Computed values

rev-vdW-DF2 gives BeSrF₄ in Pmmn (remark: doubtful) a hole mass (harmonic mean over directions) of 4.476 m_e.

DFT (PBE) gives Lu4FeGe8 in Pmm2 a volume of 19.4 Å³ per atom.

PET-OMAD-S (machine-learned potential) gives TiSi₂TaC₄ in P3m1 (+0.8% biaxial strain in the (11-20) plane) a volume of 12.1 Å³ per atom.

PBE+SOC predicts that Nb4VC5 in R-3m (at 4 GPa) has a density of states within about 0.2 eV of the Fermi level of 0.419 states/eV per atom.

DFT (PBEsol) gives PtPd2 in P-3m1 a volume of 14.7 Å³ per atom.

r2SCAN meta-GGA gives InGa₂N₃ in C222 an energy relative to the I-4m2 order of 2.022 meV/atom.

PBE+D3(BJ) predicts that Ga4Te2SeS in P3m1 has a bulk modulus of 30 GPa.

MACE-MPA-0 (machine-learned potential) predicts that Ni₂AlAs in Pmn2₁ has a bulk modulus of 132 GPa.